First-principles data

potassium–mercury neutral-atom pair in isolation, lowest-lying state found, measured from the free-atom dissociation limit
functional: scalar-relativistic r²SCAN
remark: not checked against measurements
energy relative to the separated atoms at R = 0.7 Å: 700.7 eV
energy relative to the separated atoms at R = 0.8 Å: 420.9 eV
energy relative to the separated atoms at R = 0.9 Å: 261.9 eV
energy relative to the separated atoms at R = 1 Å: 168.9 eV
energy relative to the separated atoms at R = 1.1 Å: 112.0 eV
energy relative to the separated atoms at R = 1.2 Å: 75.59 eV